r²SCAN+rVV10 predicts that AgMn2Te4 [Fd-3m] has a log moment slope with log volume of 0.72 and a hydrostatic bulk modulus of 53.0 GPa.
DFT-r2SCAN gives orthorhombic MnAlGe [Pnma] a log moment slope with log volume of 1.48 and a hydrostatic bulk modulus of 71.0 GPa.
DFT-r2SCAN gives ScV6Sn4 [R-3m] a log moment slope with log volume of 3.92 and a hydrostatic bulk modulus of 111 GPa.
DFT-r2SCAN predicts that orthorhombic VAlB4 [Immm] has a log moment slope with log volume of 4.32 and a hydrostatic bulk modulus of 212 GPa.
DFT-r2SCAN predicts that trigonal V2Mn4Al3 [P-3m1] has a log moment slope with log volume of 1.04 and a hydrostatic bulk modulus of 103 GPa.
DFT-r2SCAN predicts that cubic ordered Ca2Ga0.5Al0.5 [F-43m] has a log moment slope with log volume of -0.21 and a hydrostatic bulk modulus of 30.4 GPa.
DFT-r2SCAN gives tetragonal Ni9InSn2 [P4/mmm] a log moment slope with log volume of 1.72 and a hydrostatic bulk modulus of 181 GPa.
DFT-r2SCAN gives tetragonal SrVNiAs2 [I-4m2] a log moment slope with log volume of 1.29 and a hydrostatic bulk modulus of 68.9 GPa.